Q: What does HSE06 + transition-state theory with a kT/h prefactor give for the •Ga≡N3 defect near the interface of SiO₂ on polar-face GaN (0.7 Å into the GaN from interface 1, the Ga face, (0001), of GaN against SiO2, total charge 0, reaction: among the atoms of Ga• + HF, a step that breaks N-Ga, Ga-F and O-H and forms Ga-H, Ga-F and Ga-O) (remark: one path at one site in one model; a more direct path may be much lower; more than one step, with one saddle converged; not checked against measurements)?
A: The log10 of the ZPE-corrected forward rate constant in s⁻¹ at 125 °C is -9.0, the log10 of the ZPE-corrected forward rate constant in s⁻¹ at 400 °C is 0.2, the common logarithm of the zero-point-corrected back-reaction rate in s⁻¹ at 125 °C is 7.1 and the common logarithm of the zero-point-corrected back-reaction rate in s⁻¹ at 400 °C is 9.7.

Q: What does HSE06 on r²SCAN+rVV10 geometries give for a free-standing (110) film of 8 cation layers cut from polar orthorhombic (Pca21) ZrO2 (polar axis c, bare) (remark: not checked against measurements)?
A: The surface energy per unit area (mean of both faces) is 1.53 J/m2, the energy above the bulk monoclinic (P21/c) polymorph is 506.2 meV per cation, the bulk energy difference ΔE, parent phase minus monoclinic (P21/c) phase is 62.7 meV per cation and the absolute value of the vacuum-level discontinuity across the film is 0.01 eV.